Simulation summary

- amorphous MoO3 with 4.1 OH per nm² (a model of molybdenum's native oxide), MoO2Cl2 adsorbed on a full inhibitor layer of acetic acid (bound by AcOH + OH* → C2H3O2* + H2O; 4.1 per nm²), 1.46 nm² cell: r2SCAN+rVV10 (remark: a structure isn't fully relaxed; one patch of a glass that a learned potential made; the reference layer relaxed to a lower form) shortest distance from the molecule's Mo to the surface's O 2.31 Å, height of the precursor's Mo above the undisturbed layer's top heavy atom 0.3 Å, net Bader charge of the adsorbed molecule -0.04 e
- native cobalt oxide, modelled as wurtzite CoO(0001) with 5.7 bridging OH/nm², MoO2Cl2 adsorbed on a full inhibitor layer of 3-hexyne (bound by hexyne + H* → C6H11*; 2.8 per nm²), less one molecule per cell,, 1.40 nm² cell: r2SCAN+rVV10 shortest distance from the molecule's Mo to the surface's O 2.08 Å, shortest distance from the molecule's O to the surface's Co 1.88 Å, height of the precursor's Mo above the undisturbed layer's top heavy atom -2.3 Å, net Bader charge of the adsorbed molecule -0.33 e